Computed values

[r2SCAN meta-GGA] Ti6Se5O (P-62m) (remark: doubtful: the cell and its end members may not have kept one structure): mixing energy relative to TiO and TiSe in the P-6m2 structure = 176.0 meV atom⁻¹